DFT results

aqueous [Zr(C5HF6O2)(OH)3(H2O)], octahedral, singlet, ligand bound by 2 carbonyl O; ligand, in any protonation state: hexafluoroacetylacetonate by B3LYP-D4/C-PCM with 12 explicit outer waters => average bond distance between Zr and the ligand's carbonyl O 2.250 angstrom, Zr–O(H) bond length (avg.) 1.999 angstrom, average Zr–OH₂ bond length 2.325 angstrom, number of solute–H···OH₂ hydrogen bonds to the outer waters 5, number of hydrogen bonds accepted from outer-sphere water molecules 4